Simulation summary

crystal	space group	system	theory	result
GeBi2S4	R-3m, #166	ultrathin sheet, 1L	r²SCAN+rVV10	average nearest-neighbor distance 2.719 Å; vertical distance between the top and bottom atoms 9.744 Å; unit-cell parameter a 3.951 Å
La5RuSn2	Pbam, #55	(010) facet, 12.5 Å slab	DFT (r2SCAN)	average nearest-neighbor distance 2.977 Å; slab thickness between the outermost nuclei 11.02 Å; minimum nearest-neighbour distance 2.582 Å
GeSSe	Pmm2, #25	ultrathin sheet, 1L	HSE06+D3	average nearest-neighbor distance 2.282 Å; vertical distance between the top and bottom atoms 2.909 Å; unit-cell parameter a 3.513 Å; b lattice parameter 3.623 Å
In5PAs4	I4/mmm	(100) surface, 4.0 Å film	DFT (r2SCAN)	average nearest-neighbor distance 2.599 Å; slab thickness between the outermost nuclei 2.535 Å; minimum nearest-neighbour distance 2.526 Å
La2Pd6B	R-3m, #166	(0001) facet, 10.3 Å slab	DFT (r2SCAN)	average nearest-neighbor distance 2.331 Å; slab thickness between the outermost nuclei 8.142 Å; minimum nearest-neighbour distance 2.127 Å
Li2SrAg2P2	R-3m, #166	(10-11) facet, 7.4 Å slab	DFT (r2SCAN)	average nearest-neighbor distance 2.577 Å; slab thickness between the outermost nuclei 6.489 Å; minimum nearest-neighbour distance 2.443 Å
PdNiP	-	(100) film, about 14 Å thick (on the ordered crystal's own axes), with Co for the outermost Ni	DFT-PBEsol	average nearest-neighbor distance 2.245 Å; vertical distance between the top and bottom atoms 12.67 Å; nearest-neighbour separation between a substitutional atom and the host film 2.146 Å
Rh2Co5	R-3m, #166	(11-20) facet, 3.8 Å slab	DFT-PBEsol	average nearest-neighbor distance 2.341 Å; slab thickness between the outermost nuclei 2.520 Å; minimum nearest-neighbour distance 2.214 Å